Simulation summary

RPBE run on Zr₃N₂ [R3̄c] (remark: −2.22 eV on another face) finished: adsorption energy of CO calculated with the RPBE functional = -1.796 eV
RPBE run on CaIrB [Cmce], (010) facet, slab: large finished: adsorption energy of CO calculated with the RPBE functional = -1.829 eV
RPBE run on Ti₄AlBi₂ [I4/mcm], (110) facet finished: adsorption energy of CO calculated with the RPBE functional = -2.14 eV
RPBE run on Mo2GaC MAX phase [P63/mmc], (0001) surface, slab: large finished: adsorption energy of CO calculated with the RPBE functional = -1.962 eV
RPBE run on Hf5TiN5 [C2/m], (010) surface finished: adsorption energy of CO calculated with the RPBE functional = -3.16 eV
RPBE run on CdSn2As2 [R-3m], (01-15) surface (remark: relaxed again to a volume 9% larger than its try's) finished: adsorption energy of CO calculated with the RPBE functional = -0.01 eV, adsorption energy of COOH calculated with the RPBE functional = 0.08 eV, difference in adsorption energies ΔΔE_ads(CO − COOH) at the RPBE level = -0.09 eV
RPBE run on WSi [P4/nmm], (001) facet finished: adsorption energy of CO calculated with the RPBE functional = -0.461 eV
RPBE run on Ti₃Rh₂Cd₃ [P6̄2m], (101̄0) facet finished: adsorption energy of CO calculated with the RPBE functional = -1.976 eV
RPBE run on ErMo₆S₈ [R3̄], (112̄0) facet finished: adsorption energy of CO calculated with the RPBE functional = -1.00 eV
RPBE run on Ca₅Pd₆Ge₆ [Im3̄m] (remark: −1.60 eV on another face) finished: adsorption energy of CO calculated with the RPBE functional = -0.82 eV
RPBE run on ordered Hf₀.₅Ti₀.₅Rh [P4/mmm], (102) facet finished: adsorption energy of CO calculated with the RPBE functional = -1.648 eV
RPBE run on In₂SnBi [P4mm] (remark: relaxed again to a volume 9% larger than its try's) finished: adsorption energy of CO calculated with the RPBE functional = -0.01 eV
RPBE run on DyNiSi2 [Cmcm], (010) surface finished: adsorption energy of CO calculated with the RPBE functional = -1.17 eV
RPBE run on TmIr [Pm-3m], (111) surface finished: adsorption energy of CO calculated with the RPBE functional = -2.45 eV
RPBE run on CuIn [Pnma], (210) surface (remark: relaxed again to a volume 9% larger than its try's) finished: adsorption energy of CO calculated with the RPBE functional = -0.35 eV, adsorption energy of COOH calculated with the RPBE functional = 0.05 eV, difference in adsorption energies ΔΔE_ads(CO − COOH) at the RPBE level = -0.40 eV
RPBE run on PdGeSb [P2₁/c], (100) facet finished: adsorption energy of CO calculated with the RPBE functional = -0.41 eV, adsorption energy of COOH calculated with the RPBE functional = 0.06 eV, difference in adsorption energies ΔΔE_ads(CO − COOH) at the RPBE level = -0.47 eV